Li2MgSi2O6 (space group R-3)
functional: revPBE
average electron effective mass: 0.46 m_0

Pb2SSe (space group P3m1)
functional: DFT (PBE)
remark: without LO-TO splitting
top zone-centre optical mode: 148 1/cm

Ru2FeV (space group Fm-3m)
functional: DFT (PBEsol)
atomic volume: 13 Å³ per atom

Ta3WC4 (space group R-3m)
functional: PET-MAD-S 1.6 (machine-learned potential)
softest optical mode frequency at q = 0 (negative if unstable): 31.82 1/cm